Computed values

B2GP-PLYP-D3(BJ)//ωB97X-D3(BJ) gives the gas-phase dissociation Al(OH)(Me-amd)2 → Al(OH)(Me-amd) + Me-amd (Me-amd: N,N'-dimethylacetamidinato) (remark: not checked against measurements) a BDE(0 K) of 4.86 eV. CCSD(T)//ωB97X-D3(BJ) predicts that the gas-phase dissociation TeH(NEt2) → Te(NEt2) + H (remark: not checked against measurements) has a BDE(0 K) of 2.50 eV. B2GP-PLYP-D3(BJ)//ωB97X-D3(BJ) gives the gas-phase dissociation Co(NH2)(iPr-amd) → Co(NH2) + iPr-amd (iPr-amd: N,N'-diisopropylacetamidinato) (remark: not checked against measurements) a BDE(0 K) of 4.38 eV. ωB97M-V//ωB97X-D3(BJ) predicts that the loss of one Cr atom from Cr(C6H6) to give C6H6 in the gas phase (remark: not checked against measurements) has a BDE(0 K) of 0.06 eV. r2SCAN-D4//ωB97X-D3(BJ) gives the gas-phase dissociation AsH(NEtMe)2 → AsH(NEtMe) + NEtMe (remark: not checked against measurements) a BDE(0 K) of 1.98 eV. B2GP-PLYP-D3(BJ)//ωB97X-D3(BJ) predicts that the gas-phase dissociation InMe2(iPr-amd) → InMe2 + iPr-amd (iPr-amd: N,N'-diisopropylacetamidinato) (remark: not checked against measurements) has a BDE(0 K) of 3.93 eV. CCSD(T)//ωB97X-D3(BJ) gives the gas-phase dissociation SiF3(NEt2) → SiF2(NEt2) + F (remark: not checked against measurements) a BDE(0 K) of 7.06 eV. PBE0-D3(BJ)//ωB97X-D3(BJ) predicts that the gas-phase dissociation RhCp(CO)(NCMe) → RhCp(NCMe) + CO (NCMe: acetonitrile) (remark: not checked against measurements) has a BDE(0 K) of 1.84 eV. PBE0-D3(BJ)//ωB97X-D3(BJ) predicts that the gas-phase dissociation Co(CO)(NO)(PMe3) → Co(CO)(PMe3) + NO (remark: not checked against measurements) has a BDE(0 K) of 2.02 eV. r2SCAN-D4//ωB97X-D3(BJ) gives the gas-phase dissociation SbCl2(OtBu) → SbCl2 + OtBu (remark: not checked against measurements) a BDE(0 K) of 2.94 eV. ωB97M-V//ωB97X-D3(BJ) gives the gas-phase dissociation SbMe2(NiPr2) → SbMe2 + NiPr2 (remark: not checked against measurements) a BDE(0 K) of 2.19 eV. r2SCAN-D4//ωB97X-D3(BJ) predicts that the gas-phase dissociation AlMe2(iPr-amd) → AlMe2 + iPr-amd (iPr-amd: N,N'-diisopropylacetamidinato) (remark: not checked against measurements) has a BDE(0 K) of 4.99 eV. CCSD(T)//ωB97X-D3(BJ) gives gas-phase RhCl(CO)3 fragmentation yielding RhCl(CO)2 and CO (remark: not checked against measurements) a BDE(0 K) of 1.33 eV. PBE0-D3(BJ)//ωB97X-D3(BJ) gives the gas-phase dissociation V(NtBu)Br3 → V(NtBu)Br2 + Br (remark: not checked against measurements; the double hybrid and the other functionals disagree) a BDE(0 K) of 2.83 eV. r2SCAN-D4//ωB97X-D3(BJ) gives the gas-phase dissociation Cu(nacnac)(NCMe) → Cu(NCMe) + nacnac (NCMe: acetonitrile, nacnac: N,N'-dimethyl-2,4-pentanediiminato) (remark: not checked against measurements) a BDE(0 K) of 4.32 eV. B2GP-PLYP-D3(BJ)//ωB97X-D3(BJ) gives the gas-phase dissociation TeCl(OtBu) → TeCl + OtBu (remark: not checked against measurements) a BDE(0 K) of 2.38 eV. CCSD(T)//ωB97X-D3(BJ) gives the gas-phase dissociation SnMe2(iPr) → SnMe2 + iPr (remark: not checked against measurements) a BDE(0 K) of 1.38 eV. PBE0-D3(BJ)//ωB97X-D3(BJ) predicts that the gas-phase dissociation RhCp(vtms) → Rh(vtms) + Cp (vtms: vinyltrimethylsilane) (remark: not checked against measurements) has a BDE(0 K) of 3.50 eV. r2SCAN-D4//ωB97X-D3(BJ) gives the gas-phase dissociation Co(CO)(NO)(NMe3) → Co(CO)(NMe3) + NO (remark: not checked against measurements) a BDE(0 K) of 2.34 eV. B2GP-PLYP-D3(BJ)//ωB97X-D3(BJ) gives the gas-phase dissociation AlMe2(NC4H8) → AlMe2 + NC4H8 (ligand: pyrrolidino) (remark: not checked against measurements) a BDE(0 K) of 4.05 eV. r2SCAN-D4//ωB97X-D3(BJ) predicts that gas-phase removal of the THF ligand from W(CO)5(thf) to give bare W(CO)5 (thf: tetrahydrofuran) (remark: not checked against measurements) has a BDE(0 K) of 1.32 eV. ωB97M-V//ωB97X-D3(BJ) predicts that the gas-phase dissociation LaH(tBu)2 → La(tBu)2 + H (remark: not checked against measurements) has a BDE(0 K) of 3.04 eV. CCSD(T)//ωB97X-D3(BJ) predicts that ReO2Cl3 → ReOCl3 + O (gas phase) (remark: not checked against measurements; some of this molecule's thresholds have a large triples correction) has a BDE(0 K) of 4.67 eV. r2SCAN-D4//ωB97X-D3(BJ) gives the gas-phase dissociation SeMe(NEt2) → SeMe + NEt2 (remark: not checked against measurements) a BDE(0 K) of 1.78 eV.